DFT results

r²SCAN+rVV10 run on PbTe23S12O84 (space group P1) finished: density = 4.73 g/cm³, energy above competing phases = 20 meV/atom, cohesive energy = 4.04 eV/atom
r2SCAN run on Ta3SbSe6 (space group P6322) finished: shear modulus = 41 GPa, Young's modulus = 101 GPa
r2SCAN run on Ca3BiBO3 (space group P63/mmc) finished: shear modulus = 44 GPa, Young's modulus = 107 GPa
r²SCAN+rVV10 run on InAg₃F₆ (space group R3̄, rhombohedral) finished: bulk modulus = 36 GPa
LDA run on Ti4CuAu3 (space group Pmm2) finished: shear modulus = 63 GPa, Young's modulus = 169 GPa
r²SCAN+rVV10 run on ThSiTe (space group I4/mmm, tetragonal) finished: shear modulus = 48 GPa, Young's modulus = 120 GPa
PBEsol run on Sn₄RhSm₄ (space group C2/m, monoclinic), (101̄) surface finished: work function = 3.27 eV
r²SCAN+rVV10 run on NbVO5 (space group P4/n), (001) surface finished: semilocal ionisation energy = 9.05 eV, semilocal electron affinity = 6.76 eV
r2SCAN run on AlNd₃LaLiO₈ (space group Amm2, orthorhombic) finished: density = 7.00 g/cm³, energy above competing phases = 9 meV/atom
r2SCAN run on Ta₃Lu₂Ba₆TlO₁₈ (space group P3̄, trigonal), (0001) surface (remark: may be polar) finished: surface energy = 1.37 J/m2
r2SCAN run on NaLaO₄ (space group P1̄, triclinic) finished: bulk modulus = 82 GPa
HSE06 run on Gd3Si6N11 (space group P4bm) finished: calculated least direct gap = 4.14 eV
HSEsol run on InCd₂Mg₆Se₉ (space group P1, triclinic) finished: formation energy = -1.11 eV/atom
r2SCAN run on lithium borocarbide (LiBC) (space group P6̄m2, hexagonal) finished: formation energy = -0.43 eV/atom
r2SCAN run on Sc₃CsO₅ (space group P6̄m2, hexagonal) finished: density = 4.57 g/cm³, energy above competing phases = 136 meV/atom, cohesive energy = 6.31 eV/atom
r²SCAN+rVV10 run on perovskite BaZrS3 (space group Pnma) finished: density = 4.34 g/cm³, energy above competing phases = -32 meV/atom, cohesive energy = 5.65 eV/atom